## amorphous Ga2O3, Ga atom (bonded to 5 O; 3.08 Å from the defect) at an O vacancy (charge +2; the missing O was bonded to 3 Ga; nearest metals Ga at 1.7 Å, Ga at 2.1 Å, Ga at 2.8 Å, Ga at 3.1 Å and Ga at 3.6 Å)
r2SCAN meta-GGA results
remark: not checked against measurements; a learned potential made the glass; includes a lasting rearrangement of the glass; without the cell's charged background, about 0.2 eV higher per unit of positive charge; with the core hole its sign may differ
initial-state Ga 1s core-level shift (CLS) from the mean Ga binding energy in the defect-free film: 0.34 eV
initial-state chemical shift of the Ga 1s XPS binding energy from the same atom's defect-free value: 0.28 eV